Simulation summary

Q: What does vdW-DF-cx give for a neutral Ti-on-La antisite in LaTiSb2 [P4/nmm] (32-atom cell, from the pure elements) (remark: doubtful: it includes the strain energy of another functional's geometry)?
A: The formation energy is 3.18 eV.

Task: estimate the PET-OMAD-S (machine-learned potential) result for a neutral Zr vacancy (13-fold site) in Zr6PdBi2 [P31m] (27-atom cell, from the pure elements).
Answer: formation energy 2.26 eV

Q: What does PET-OMat-S (machine-learned potential) give for Va_{V}^× (site 2 of 5) in V11Fe [C2/m] (supercell of 24 atoms, under iron-rich conditions)?
A: The formation energy is 2.57 eV.

Task: estimate the PET-OMAD-S (machine-learned potential) result for a neutral Au-on-In antisite in Au2Zn2In [P4/mbm] (30-atom cell, from the pure elements).
Answer: formation energy -0.13 eV

Q: What does DFT (PBEsol) give for a neutral Li vacancy in LiCuIn2S4 [I-4] (40-atom cell, from the pure elements)?
A: The formation energy is 2.93 eV.

Task: estimate the SCAN+rVV10 result for Va_{Al}^× (site 1 of 2) in PdAl3 [Pnma] (supercell of 32 atoms, under palladium-rich conditions) (remark: doubtful: it includes the strain energy of another functional's geometry).
Answer: formation energy 0.62 eV

Task: estimate the SevenNet-0 (machine-learned potential) result for Va_{Fe}^× (site 4 of 4) in MnFe9Co2 [P4/mmm] (24-site supercell, all Δμ = 0 relative to the elemental phases).
Answer: formation energy 1.46 eV

Q: What does r2SCAN meta-GGA give for a neutral La vacancy in LaCo2Zn5 [Immm] (32-atom cell, from the pure elements)?
A: The formation energy is 4.44 eV.

Task: estimate the r²SCAN+rVV10 result for a neutral Se vacancy (4-fold site) in Co4InSe8 [F-43m] (26-atom cell, from the pure elements).
Answer: formation energy 1.67 eV

Q: What does rVV10 give for a neutral S vacancy (site 2 of 4) in Sn3PtS4Se4 [P1] (24-atom cell, from the pure elements)?
A: The formation energy is 1.84 eV.

Task: estimate the MS2 result for Va_{Si}^× (next to 5 Si, 2 Ti, 2 W and 1 Zr) in ordered Zr0.5Ti0.5WSi4 [C222] (24-site supercell, all Δμ = 0 relative to the elemental phases) (remark: doubtful: it includes the strain energy of another functional's geometry).
Answer: formation energy 1.55 eV

Q: What does PET-OMAD-S (machine-learned potential) give for Va_{Bi}^× in RhBi4 [C2/m] (supercell of 30 atoms, under rhodium-rich conditions)?
A: The formation energy is 0.59 eV.

Task: estimate the PET-OMat-S (machine-learned potential) result for a neutral Cu-on-Pd antisite (site 1 of 5) in MnPd14Cu [P4/mmm] (32-atom cell, from the pure elements).
Answer: formation energy -0.27 eV

Q: What does r2SCAN meta-GGA give for N_{i}^× in Hf6TiN7 [R-3] (28-site supercell, all Δμ = 0 relative to the elemental phases) (remark: doubtful)?
A: The formation energy is 3.11 eV.

Q: What does r2SCAN meta-GGA give for Va_{Ta}^× (site 1 of 3) in Ta6Nb2CN3 [P2/m] (24-site supercell, all Δμ = 0 relative to the elemental phases)?
A: The formation energy is 4.14 eV.

Q: What does optB88-vdW give for Va_{Pt}^× (next to 1 As and 7 Pt) in Ba2Pt8As [Cm] (33-site supercell, all Δμ = 0 relative to the elemental phases) (remark: doubtful: it includes the strain energy of another functional's geometry)?
A: The formation energy is 1.53 eV.